Crystal, Space group, Case, Functional, Remark, Result, expt.
trigonal Cd2HgF6, P-3m1, "+3% equibiaxial strain in (0001), other strain components zero", DFT (r2SCAN), -, mh* (harmonic average over directions) 6.801 m₀; average in-plane stress (tensile positive) 5.911 GPa, -
Ga3AlO6, Cm, -1.5% biaxial strain in the (001) plane, DFT-PBEsol, doubtful, mh* (harmonic average over directions) 2.857 m₀, -
21R-SiC, -, uniaxial strain ∥ [0001]: +1.5%, DFT-PBEsol, -, mh* (harmonic average over directions) 0.699 m₀; E_strain 3.777 meV atom⁻¹; tension-positive uniaxial stress 7.808 GPa, "unstrained SiC (6H, P63mc): hole mass 1 m_e (single overall value)"
tetragonal ordered RbMg0.5Zn0.5F3, P4/mmm, -, DFT-PBEsol, doubtful, mh* (harmonic average over directions) 1.167 m₀, -
orthorhombic GeSi2O6, C222, "+1.6% equibiaxial strain in (010), other strain components zero", PBEsol+D3(BJ), doubtful, mh* (harmonic average over directions) 4.667 m₀, -
trigonal ordered ZnSe0.5Te0.5, P3m1, (10-10)-plane biaxial strain: +2%, GLLB-SC, -, mh* (harmonic average over directions) 0.226 m₀, -
NaInTe2, I4/mcm, at 1 GPa, DFT-PBE, -, mh* (harmonic average over directions) 0.474 m₀, -
InAlO3, Cm, +1.6% biaxial strain in the (010) plane, DFT-PBEsol, doubtful, mh* (harmonic average over directions) 3.123 m₀, -
tetragonal NaAgB2Se4, I422, -, PBE+D3(BJ), doubtful, mh* (harmonic average over directions) 1.626 m₀, -
ferroelectric LiTaO3, R3c, -, DFT-PBEsol, "doubtful: the k-points may have missed a band edge, or a crossing of bands", mh* (harmonic average over directions) 1.803 m₀, -
Al8Se5S3, P3m1, -, PBEsol+D3, -, mh* (harmonic average over directions) 0.472 m₀, -
monoclinic ordered Ge1.5Si1.5N4, Pm, uniaxial strain ∥ [001]: +0.5%, PBEsol+D3(BJ), -, mh* (harmonic average over directions) 1.170 m₀, -